Computed values

Within HSE06, iodine monochloride (ICl) in P2_1/c, no. 14 is found to have a calculated band gap of 2.74 eV.
Within r2SCAN, VFeB2 in Amm2, no. 38 is found to have a largest atomic moment of 2.02 μB, a magnetisation of 0.74 T, a size of the spin polarisation at Fermi level of 8 % and a lead of parallel spins over the best other order of 14 meV per magnetic atom.